{"compound": "tetragonal Cd₂Y₂KCsN₄", "space_group": "I4̄2m, no. 121", "system": "-0.8% biaxial strain in the (001) plane", "method": "r2SCAN+rVV10", "hole mass (harmonic mean over directions) [m_e]": 1.605}
{"compound": "trigonal SrBa₂Si₆N₂O₁₂", "space_group": "P3, no. 143", "system": "at 3 GPa", "method": "DFT-r2SCAN", "hole mass (harmonic mean over directions) [m_e]": 2.038}
{"compound": "monoclinic NaRbH₂O₂", "space_group": "Pm, no. 6", "method": "DFT-r2SCAN", "remark": "doubtful", "hole mass (harmonic mean over directions) [m_e]": 1.938}
{"compound": "trigonal Cu₆Cs₄Te₅", "space_group": "P31m, no. 157", "system": "+0.8% biaxial strain in the (11-20) plane", "method": "DFT-PBE", "hole mass (harmonic mean over directions) [m_e]": 1.856, "energy relative to the unstrained cell [meV/atom]": -0.031, "mean in-plane stress, positive in tension [GPa]": 0.003}
{"compound": "orthorhombic AlB₇N₈", "space_group": "Amm2, no. 38", "method": "DFT (LDA)", "remark": "doubtful", "hole mass (harmonic mean over directions) [m_e]": 1.111}
{"compound": "orthorhombic PdLi₂Se₂", "space_group": "Immm, no. 71", "method": "DFT-r2SCAN", "remark": "doubtful", "hole mass (harmonic mean over directions) [m_e]": 1.146}
{"compound": "orthorhombic CdCsClI₂", "space_group": "Pmmm, no. 47", "system": "-0.5% biaxial strain in the (010) plane", "method": "DFT-PBE", "remark": "doubtful", "hole mass (harmonic mean over directions) [m_e]": 0.610}
{"compound": "GaIn₃Se₃S", "system": "2D form", "method": "DFT-PBEsol", "remark": "doubtful", "hole mass (harmonic mean over directions) [m_e]": 5.657}